Computed values

When a regular Si-O bond near the interface of an orthorhombic HfO2(100) film on amorphous SiO2 (0.6 Å into the amorphous SiO2 from interface 1, total charge 0, reaction: among the atoms of Si-O + H2O, a step that breaks Hf-O, Hf-O and O-H and forms Hf-O and O-H) is calculated with r2SCAN (remark: one path at one site in one model; a more direct path may be much lower; not checked against measurements), the TS energy referenced to the separated reactants, neutral site and gas-phase H2O is 0.79 eV. When the oxygen vacancy near the interface of nitridation-treated SiO2 on the polar surfaces of 4H-SiC (0.6 Å into the amorphous SiO2 from interface 2, the C face, (000-1), of 4H-SiC against nitrided SiO2, total charge 0, reaction: Si-C + H2O → Si-OH + H-C) is calculated with HSE06 (remark: one path at one site in one model; an end point may not be fully relaxed; may include a change elsewhere in the stack; not checked against measurements), the TS energy referenced to the separated reactants, neutral site and gas-phase H2O is 1.35 eV and the ΔEFS vs. neutral site + H2O(g) is -0.67 eV. We ran RPBE on an O vacancy near an interface of the HfO2/SiO2/Si(110) stack (0.5 Å into the amorphous SiO2 from interface 1, the upper (110) face of Si against SiO2, total charge 0, reaction: Si-Si + H2O → Si-OH + H-Si) (remark: one path at one site in one model; more than one step, with one saddle converged; not checked against measurements) and found that its TS energy referenced to the separated reactants, neutral site and gas-phase H2O is 3.48 eV. When a regular Hf-O bond near the interface of HfO2 on Ge(001) (1.8 Å into the amorphous HfO2 from interface 1, the upper (001) face of Ge against HfO2, total charge 0, reaction: among the atoms of Hf-O + H2O, a step that breaks Ge-Ge, O-Hf, O-Hf, Hf-O and O-H and forms Ge-O, Hf-O, Hf-O and O-H) is calculated with RPBE (remark: one path at one site in one model; a more direct path may be much lower; an end point may not be fully relaxed; r2SCAN's zero-point terms may not suit the hybrids; not checked against measurements), the TS energy referenced to the separated reactants, neutral site and gas-phase H2O is 1.87 eV.